When Mg2CdZn3O6 (Pm) is calculated with PBE, the mean distance from Mg to its 6 nearest neighbours is 2.144 Å and the mean distance from Cd to its 6 nearest neighbours is 2.313 Å.